Simulation summary

compound	symmetry	method	calculated bandgap energy [eV]
YZrIn intermetallic	P6<sub>3</sub>/mmc	DFT (r2SCAN)	0.0
Zr<sub>3</sub>Pt<sub>2</sub>RuZn<sub>3</sub> intermetallic	P-62m	hybrid DFT (HSE06)	0.0
calcium tin fluoride Ca<sub>2</sub>SnF<sub>8</sub>	C2/m	hybrid DFT (HSE06)	7.1
SnSi2Ge3	P3m1	LAK	0.0